Q: What does PBEsol on HSE06 geometries give for the complex formed by a Zn-on-Al substitution and a Mg-on-Al substitution in corundum (Al₂O₃) (charge 0, spin 1, about C1 symmetry, nucleus: O with 3 Al at 1.87 to 2.00 Å and 1 Zn at 2.05 Å, 2.63 Å from the atom with the most spin)?
A: The isotropic ¹⁷O hyperfine constant A_iso is -7.88 MHz, the ¹⁷O anisotropic HFCC A_aniso (A∥ = A_iso + 2A_aniso) is -13.2 MHz and the Voronoi atomic spin population ρ is 0.164 electrons.

Task: estimate the PBEsol on HSE06 geometries result for the complex formed by H at an interstitial site and a W-on-Hf substitution in ZrHfO₄ in No. 7 (polar orthorhombic phase, Hf and Zr in alternate (001) planes, charge 0, spin 1/2, about C1 symmetry, nucleus: O with 1 H at 2.08 Å, 1 W at 2.12 Å, 2 Zr at 2.14 to 2.32 Å and 1 Hf at 2.15 Å, 2.12 Å from the atom with the most spin).
Answer: isotropic ¹⁷O hyperfine constant A_iso 2.73 MHz, ¹⁷O anisotropic HFCC A_aniso (A∥ = A_iso + 2A_aniso) -3.56 MHz, ¹⁷O quadrupolar coupling constant C_Q -3.57 MHz and Voronoi atomic spin population ρ 0.025 electrons

Task: estimate the DD-PBE0 on HSE06 geometries result for the complex formed by a vacancy on the O sublattice and a Si-on-Zr substitution in monoclinic ZrO₂ in No. 14 (charge +1, spin 1/2, on the O site with 3 Zr at a mean 2.09 Å, about C1 symmetry, nucleus: O with 4 Zr at 2.12 to 2.34 Å, 2.12 Å from the atom with the most spin) (remark: this charge is never the stable one).
Answer: isotropic ¹⁷O hyperfine constant A_iso -8.85 MHz, ¹⁷O anisotropic HFCC A_aniso (A∥ = A_iso + 2A_aniso) -1.71 MHz, ¹⁷O quadrupolar coupling constant C_Q -0.64 MHz and Voronoi atomic spin population ρ 0.013 electrons

Task: estimate the DD-PBE0 on HSE06 geometries result for Ti on Hf's site in HfO2 in Pca21 (charge -1, spin 1/2, about C1 symmetry, nucleus: O with 1 Ti at 2.03 Å and 2 Hf at 2.10 Å, 2.03 Å from the atom with the most spin) (remark: the electron may be partly the host's own).
Answer: isotropic ¹⁷O hyperfine constant A_iso 3.61 MHz, ¹⁷O anisotropic HFCC A_aniso (A∥ = A_iso + 2A_aniso) -1.75 MHz, ¹⁷O quadrupolar coupling constant C_Q 1.93 MHz and Voronoi atomic spin population ρ 0.012 electrons